Computed values

We ran PBEsol on tetragonal AlFeRh2 (space group P4/mmm) and found that its magnetocrystalline anisotropy per volume (positive for an easy axis) is 0.119 MJ/m³, its orbital moment of the most magnetic element is 0.047 μB, its Poisson's ratio (Hill average) is 0.309, its longitudinal speed of sound in a polycrystal is 6.132 km/s, its transverse speed of sound in a polycrystal is 3.227 km/s and its elastic Debye temperature is 456.4 K.
We ran PBEsol on tetragonal Co2FeSi (space group P4/mmm) and found that its magnetocrystalline anisotropy per volume (positive for an easy axis) is -0.519 MJ/m³, its orbital moment of the most magnetic element is 0.064 μB, its Poisson's ratio (Hill average) is 0.320, its longitudinal speed of sound in a polycrystal is 6.712 km/s, its transverse speed of sound in a polycrystal is 3.452 km/s and its elastic Debye temperature is 522.4 K.
We ran PBEsol on cubic FeInRh2 (space group Pm-3m) and found that its magnetocrystalline anisotropy per volume (positive for an easy axis) is 0.000 MJ/m³, its orbital moment of the most magnetic element is 0.070 μB, its energy relative to the Fm-3m order is -8.686 meV/atom and its Poisson's ratio (Hill average) is 0.386.
When tetragonal CuGa2Mn (space group P4/mmm) is calculated with PBEsol, the magnetocrystalline anisotropy per volume (positive for an easy axis) is 0.988 MJ/m³, the orbital moment of the most magnetic element is 0.017 μB, the Poisson's ratio (Hill average) is 0.331, the longitudinal speed of sound in a polycrystal is 4.954 km/s, the transverse speed of sound in a polycrystal is 2.492 km/s and the elastic Debye temperature is 354.6 K.
When tetragonal CoFeIn (space group I4mm) is calculated with LDA, the magnetocrystalline anisotropy per volume (positive for an easy axis) is -0.506 MJ/m³, the orbital moment of the most magnetic element is 0.069 μB, the Poisson's ratio (Hill average) is 0.339, the longitudinal speed of sound in a polycrystal is 4.986 km/s, the transverse speed of sound in a polycrystal is 2.458 km/s and the elastic Debye temperature is 347.4 K.
When hexagonal Co3Mn (space group P-6m2) is calculated with rVV10 (remark: doubtful), the magnetocrystalline anisotropy per volume (positive for an easy axis) is 0.198 MJ/m³, the orbital moment of the most magnetic element is 0.064 μB, the Poisson's ratio (Hill average) is 0.272, the longitudinal speed of sound in a polycrystal is 6.417 km/s, the transverse speed of sound in a polycrystal is 3.590 km/s and the elastic Debye temperature is 537.9 K.
When tetragonal CoGaSc2 (space group P4/mmm) is calculated with PBEsol, the magnetocrystalline anisotropy per volume (positive for an easy axis) is 0.018 MJ/m³, the orbital moment of the most magnetic element is 0.035 μB, the Poisson's ratio (Hill average) is 0.289, the longitudinal speed of sound in a polycrystal is 5.517 km/s, the transverse speed of sound in a polycrystal is 3.005 km/s and the elastic Debye temperature is 392.1 K.
When tetragonal MnRh2Y (space group P4/mmm) is calculated with PBEsol, the magnetocrystalline anisotropy per volume (positive for an easy axis) is -0.612 MJ/m³, the orbital moment of the most magnetic element is 0.018 μB, the Poisson's ratio (Hill average) is 0.333, the longitudinal speed of sound in a polycrystal is 4.955 km/s, the transverse speed of sound in a polycrystal is 2.480 km/s and the elastic Debye temperature is 326.7 K.
When tetragonal GeInMn2 (space group P4/mmm) is calculated with PBEsol, the magnetocrystalline anisotropy per volume (positive for an easy axis) is 0.561 MJ/m³, the orbital moment of the most magnetic element is 0.024 μB, the Poisson's ratio (Hill average) is 0.293, the longitudinal speed of sound in a polycrystal is 5.009 km/s, the transverse speed of sound in a polycrystal is 2.708 km/s and the elastic Debye temperature is 372.0 K.
We ran PBEsol on tetragonal GaMn2Ta (space group P4/mmm) (remark: doubtful) and found that its magnetocrystalline anisotropy per volume (positive for an easy axis) is 3.890 MJ/m³.
When orthorhombic B4Fe3Mn (space group Pmm2) is calculated with LDA, the magnetocrystalline anisotropy per volume (positive for an easy axis) is -1.186 MJ/m³, the orbital moment of the most magnetic element is 0.012 μB, the Poisson's ratio (Hill average) is 0.292, the longitudinal speed of sound in a polycrystal is 8.524 km/s, the transverse speed of sound in a polycrystal is 4.623 km/s and the elastic Debye temperature is 782.2 K.
When orthorhombic Fe2ReSi3 (space group Cmmm) is calculated with LDA, the magnetocrystalline anisotropy per volume (positive for an easy axis) is -3.623 MJ/m³, the orbital moment of the most magnetic element is 0.033 μB, the Poisson's ratio (Hill average) is 0.289, the longitudinal speed of sound in a polycrystal is 6.594 km/s, the transverse speed of sound in a polycrystal is 3.593 km/s and the elastic Debye temperature is 499.0 K.
When tetragonal Co2FeNi (space group I-4m2) is calculated with LDA, the magnetocrystalline anisotropy per volume (positive for an easy axis) is 0.598 MJ/m³, the orbital moment of the most magnetic element is 0.054 μB, the Poisson's ratio (Hill average) is 0.293, the longitudinal speed of sound in a polycrystal is 6.528 km/s, the transverse speed of sound in a polycrystal is 3.534 km/s and the elastic Debye temperature is 541.5 K.